compound, symmetry, functional, density of electronic states g(E) within roughly 0.2 eV on either side of the Fermi level [states/eV per atom]
tetragonal HgSiF6, "P4/mmm, tetragonal", PBE+D3(BJ), 0.088